Computed values

At the r2SCAN level, WFe4Pt (F-43m) (remark: metallic, and in good metals electrons carry most of the heat) shows a Pugh's ductility index (B/G) of 2.04, a longitudinal elastic wave velocity (vl) of 5.07 km s⁻¹, a transverse acoustic velocity of 2.76 km s⁻¹, a mean sound speed of 3.08 km s⁻¹, a Debye temperature TD of 393 K and a minimal lattice thermal conductivity (k_min) of 1.1 W/(m K).
According to r2SCAN, ordered SrAg2In0.5Ga1.5 (P-4m2, no. 115) (remark: metallic, and in good metals electrons carry most of the heat) has a Pugh's ductility index (B/G) of 2.76, a longitudinal elastic wave velocity (vl) of 3.61 km s⁻¹, a transverse acoustic velocity of 1.78 km s⁻¹, a mean sound speed of 2.00 km s⁻¹, a Debye temperature TD of 210 K and a minimal lattice thermal conductivity (k_min) of 0.50 W/(m K).
According to r2SCAN, Pd2Pt3B2 (C2/m, no. 12) (remark: metallic, and in good metals electrons carry most of the heat) has a Pugh's ductility index (B/G) of 5.34, a longitudinal elastic wave velocity (vl) of 3.90 km s⁻¹, a transverse acoustic velocity of 1.51 km s⁻¹, a mean sound speed of 1.71 km s⁻¹, a Debye temperature TD of 217 K and a minimal lattice thermal conductivity (k_min) of 0.70 W/(m K).
At the r2SCAN level, MnRh4CuIn2 (P4/mmm, no. 123) (remark: metallic, and in good metals electrons carry most of the heat) shows a Pugh's ductility index (B/G) of 2.69, a longitudinal elastic wave velocity (vl) of 5.05 km s⁻¹, a transverse acoustic velocity of 2.52 km s⁻¹, a mean sound speed of 2.82 km s⁻¹, a Debye temperature TD of 341 K and a minimal lattice thermal conductivity (k_min) of 0.93 W/(m K).
According to r2SCAN+rVV10, Sr3AgGa (Cmcm) (remark: metallic, and in good metals electrons carry most of the heat) has a Pugh's ductility index (B/G) of 1.74, a longitudinal elastic wave velocity (vl) of 3.18 km s⁻¹, a transverse acoustic velocity of 1.81 km s⁻¹, a mean sound speed of 2.01 km s⁻¹, a Debye temperature TD of 186 K and a minimal lattice thermal conductivity (k_min) of 0.36 W/(m K).
At the r2SCAN level, LaY2AlN (P4/mmm, no. 123) (remark: metallic, and in good metals electrons carry most of the heat) shows a Pugh's ductility index (B/G) of 1.43, a longitudinal elastic wave velocity (vl) of 5.64 km s⁻¹, a transverse acoustic velocity of 3.40 km s⁻¹, a mean sound speed of 3.76 km s⁻¹, a Debye temperature TD of 391 K and a minimal lattice thermal conductivity (k_min) of 0.85 W/(m K).
According to r2SCAN, Al2SnO5 (Cmcm, no. 63) has a Pugh's ductility index (B/G) of 2.17, a longitudinal elastic wave velocity (vl) of 7.93 km s⁻¹, a transverse acoustic velocity of 4.23 km s⁻¹, a mean sound speed of 4.73 km s⁻¹, a Debye temperature TD of 634 K and a minimal lattice thermal conductivity (k_min) of 1.9 W/(m K).
At the r2SCAN level, Sr2Rh4InGe3 (P-4m2, no. 115) (remark: metallic, and in good metals electrons carry most of the heat) shows a Pugh's ductility index (B/G) of 2.92, a longitudinal elastic wave velocity (vl) of 4.58 km s⁻¹, a transverse acoustic velocity of 2.22 km s⁻¹, a mean sound speed of 2.50 km s⁻¹, a Debye temperature TD of 277 K and a minimal lattice thermal conductivity (k_min) of 0.69 W/(m K).
At the r2SCAN level, lithium dihydrogen phosphate (LiH2PO4) (Pna2_1, no. 33) shows a Pugh's ductility index (B/G) of 1.68, a longitudinal elastic wave velocity (vl) of 5.37 km s⁻¹, a transverse acoustic velocity of 3.10 km s⁻¹, a mean sound speed of 3.44 km s⁻¹, a Debye temperature TD of 472 K and a minimal lattice thermal conductivity (k_min) of 1.4 W/(m K).
According to r2SCAN+U, Ba2SrCr2O6 (I4/mmm) has a Pugh's ductility index (B/G) of 1.86, a longitudinal elastic wave velocity (vl) of 5.84 km s⁻¹, a transverse acoustic velocity of 3.27 km s⁻¹, a mean sound speed of 3.64 km s⁻¹, a Debye temperature TD of 442 K and a minimal lattice thermal conductivity (k_min) of 1.1 W/(m K).
According to r2SCAN+rVV10, KAt (Fm-3m) has a Pugh's ductility index (B/G) of 1.99, a longitudinal elastic wave velocity (vl) of 2.17 km s⁻¹, a transverse acoustic velocity of 1.19 km s⁻¹, a mean sound speed of 1.33 km s⁻¹, a Debye temperature TD of 110 K and a minimal lattice thermal conductivity (k_min) of 0.20 W/(m K).
At the r2SCAN level, Zr4ZnP (P4/mcc, no. 124) (remark: metallic, and in good metals electrons carry most of the heat) shows a Pugh's ductility index (B/G) of 1.88, a longitudinal elastic wave velocity (vl) of 5.60 km s⁻¹, a transverse acoustic velocity of 3.12 km s⁻¹, a mean sound speed of 3.48 km s⁻¹, a Debye temperature TD of 386 K and a minimal lattice thermal conductivity (k_min) of 0.92 W/(m K).
According to r2SCAN+U, FeW(PO4)2 (P2_1/m, no. 11) has a Pugh's ductility index (B/G) of 1.60, a longitudinal elastic wave velocity (vl) of 4.61 km s⁻¹, a transverse acoustic velocity of 2.69 km s⁻¹, a mean sound speed of 2.98 km s⁻¹, a Debye temperature TD of 388 K and a minimal lattice thermal conductivity (k_min) of 1.1 W/(m K).
According to r2SCAN+rVV10, BaRhGe (P4/nmm) (remark: metallic, and in good metals electrons carry most of the heat) has a Pugh's ductility index (B/G) of 1.59, a longitudinal elastic wave velocity (vl) of 3.12 km s⁻¹, a transverse acoustic velocity of 1.83 km s⁻¹, a mean sound speed of 2.03 km s⁻¹, a Debye temperature TD of 198 K and a minimal lattice thermal conductivity (k_min) of 0.41 W/(m K).
At the r2SCAN level, Hf3Ta2Ge3 (P6_3/mcm, no. 193) (remark: metallic, and in good metals electrons carry most of the heat) shows a Pugh's ductility index (B/G) of 2.34, a longitudinal elastic wave velocity (vl) of 4.46 km s⁻¹, a transverse acoustic velocity of 2.33 km s⁻¹, a mean sound speed of 2.60 km s⁻¹, a Debye temperature TD of 296 K and a minimal lattice thermal conductivity (k_min) of 0.74 W/(m K).
According to r2SCAN, Ti2MnAu (P4/mmm) (remark: metallic, and in good metals electrons carry most of the heat) has a Pugh's ductility index (B/G) of 2.21, a longitudinal elastic wave velocity (vl) of 4.59 km s⁻¹, a transverse acoustic velocity of 2.44 km s⁻¹, a mean sound speed of 2.72 km s⁻¹, a Debye temperature TD of 320 K and a minimal lattice thermal conductivity (k_min) of 0.82 W/(m K).
At the r2SCAN level, Sc3MgZr2 (P4/mmm, no. 123) (remark: metallic, and in good metals electrons carry most of the heat) shows a Pugh's ductility index (B/G) of 2.01, a longitudinal elastic wave velocity (vl) of 5.06 km s⁻¹, a transverse acoustic velocity of 2.77 km s⁻¹, a mean sound speed of 3.09 km s⁻¹, a Debye temperature TD of 320 K and a minimal lattice thermal conductivity (k_min) of 0.71 W/(m K).
According to r2SCAN, YCuZn (P-6m2, no. 187) (remark: metallic, and in good metals electrons carry most of the heat) has a Pugh's ductility index (B/G) of 3.12, a longitudinal elastic wave velocity (vl) of 4.27 km s⁻¹, a transverse acoustic velocity of 2.03 km s⁻¹, a mean sound speed of 2.28 km s⁻¹, a Debye temperature TD of 253 K and a minimal lattice thermal conductivity (k_min) of 0.65 W/(m K).
According to r2SCAN, W3CrB3 (Cmcm, no. 63) (remark: metallic, and in good metals electrons carry most of the heat) has a Pugh's ductility index (B/G) of 1.76, a longitudinal elastic wave velocity (vl) of 6.53 km s⁻¹, a transverse acoustic velocity of 3.72 km s⁻¹, a mean sound speed of 4.13 km s⁻¹, a Debye temperature TD of 562 K and a minimal lattice thermal conductivity (k_min) of 1.6 W/(m K).
According to r2SCAN, Zn2InAs2 (P-3m1, no. 164) (remark: metallic, and in good metals electrons carry most of the heat) has a Pugh's ductility index (B/G) of 2.57, a longitudinal elastic wave velocity (vl) of 3.80 km s⁻¹, a transverse acoustic velocity of 1.93 km s⁻¹, a mean sound speed of 2.16 km s⁻¹, a Debye temperature TD of 234 K and a minimal lattice thermal conductivity (k_min) of 0.56 W/(m K).
According to r2SCAN, Zr2Zn (I4/mcm, no. 140) (remark: metallic, and in good metals electrons carry most of the heat) has a Pugh's ductility index (B/G) of 3.39, a longitudinal elastic wave velocity (vl) of 4.62 km s⁻¹, a transverse acoustic velocity of 2.13 km s⁻¹, a mean sound speed of 2.39 km s⁻¹, a Debye temperature TD of 263 K and a minimal lattice thermal conductivity (k_min) of 0.67 W/(m K).
At the r2SCAN level, ScIrPtIn (I-4m2) (remark: metallic, and in good metals electrons carry most of the heat) shows a Pugh's ductility index (B/G) of 2.13, a longitudinal elastic wave velocity (vl) of 4.64 km s⁻¹, a transverse acoustic velocity of 2.49 km s⁻¹, a mean sound speed of 2.78 km s⁻¹, a Debye temperature TD of 323 K and a minimal lattice thermal conductivity (k_min) of 0.81 W/(m K).
According to r2SCAN+rVV10, C16H16Ag2F6N2O6S4 (P-1) has a Pugh's ductility index (B/G) of 3.03, a longitudinal elastic wave velocity (vl) of 3.12 km s⁻¹, a transverse acoustic velocity of 1.49 km s⁻¹, a mean sound speed of 1.68 km s⁻¹, a Debye temperature TD of 225 K and a minimal lattice thermal conductivity (k_min) of 0.69 W/(m K).
According to r2SCAN+rVV10, 1T-ZrS2 (P-3m1) has a Pugh's ductility index (B/G) of 1.46, a longitudinal elastic wave velocity (vl) of 4.37 km s⁻¹, a transverse acoustic velocity of 2.61 km s⁻¹, a mean sound speed of 2.89 km s⁻¹, a Debye temperature TD of 303 K and a minimal lattice thermal conductivity (k_min) of 0.66 W/(m K).
At the r2SCAN level, PdAgSn2 (P-3m1) (remark: metallic, and in good metals electrons carry most of the heat) shows a Pugh's ductility index (B/G) of 3.70, a longitudinal elastic wave velocity (vl) of 3.64 km s⁻¹, a transverse acoustic velocity of 1.62 km s⁻¹, a mean sound speed of 1.83 km s⁻¹, a Debye temperature TD of 196 K and a minimal lattice thermal conductivity (k_min) of 0.49 W/(m K).
According to r2SCAN, Sc2Zr3Ru2 (C2/m, no. 12) (remark: metallic, and in good metals electrons carry most of the heat) has a Pugh's ductility index (B/G) of 2.98, a longitudinal elastic wave velocity (vl) of 4.75 km s⁻¹, a transverse acoustic velocity of 2.29 km s⁻¹, a mean sound speed of 2.57 km s⁻¹, a Debye temperature TD of 278 K and a minimal lattice thermal conductivity (k_min) of 0.69 W/(m K).
At the r2SCAN+rVV10 level, Sr3Pd3Bi4 (I-43d, no. 220) (remark: metallic, and in good metals electrons carry most of the heat) shows a Pugh's ductility index (B/G) of 6.15, a longitudinal elastic wave velocity (vl) of 2.81 km s⁻¹, a transverse acoustic velocity of 1.03 km s⁻¹, a mean sound speed of 1.17 km s⁻¹, a Debye temperature TD of 115 K and a minimal lattice thermal conductivity (k_min) of 0.30 W/(m K).
According to r2SCAN+rVV10, Sr2IrBiN (P4/mmm, no. 123) (remark: metallic, and in good metals electrons carry most of the heat) has a Pugh's ductility index (B/G) of 2.41, a longitudinal elastic wave velocity (vl) of 3.67 km s⁻¹, a transverse acoustic velocity of 1.90 km s⁻¹, a mean sound speed of 2.12 km s⁻¹, a Debye temperature TD of 218 K and a minimal lattice thermal conductivity (k_min) of 0.49 W/(m K).
At the r2SCAN level, LaCo6Si4 (P-6m2) (remark: metallic, and in good metals electrons carry most of the heat) shows a Pugh's ductility index (B/G) of 1.64, a longitudinal elastic wave velocity (vl) of 6.55 km s⁻¹, a transverse acoustic velocity of 3.80 km s⁻¹, a mean sound speed of 4.22 km s⁻¹, a Debye temperature TD of 539 K and a minimal lattice thermal conductivity (k_min) of 1.5 W/(m K).
According to r2SCAN+U, SrW2O6 (C2/m) has a Pugh's ductility index (B/G) of 2.47, a longitudinal elastic wave velocity (vl) of 4.61 km s⁻¹, a transverse acoustic velocity of 2.37 km s⁻¹, a mean sound speed of 2.65 km s⁻¹, a Debye temperature TD of 324 K and a minimal lattice thermal conductivity (k_min) of 0.88 W/(m K).
According to r2SCAN, WPdPt6 (P4/mmm, no. 123) (remark: metallic, and in good metals electrons carry most of the heat) has a Pugh's ductility index (B/G) of 2.90, a longitudinal elastic wave velocity (vl) of 4.43 km s⁻¹, a transverse acoustic velocity of 2.15 km s⁻¹, a mean sound speed of 2.42 km s⁻¹, a Debye temperature TD of 291 K and a minimal lattice thermal conductivity (k_min) of 0.79 W/(m K).
According to r2SCAN, V5Se4S4 (C2/m, no. 12) has a Pugh's ductility index (B/G) of 1.46, a longitudinal elastic wave velocity (vl) of 5.33 km s⁻¹, a transverse acoustic velocity of 3.19 km s⁻¹, a mean sound speed of 3.53 km s⁻¹, a Debye temperature TD of 395 K and a minimal lattice thermal conductivity (k_min) of 0.92 W/(m K).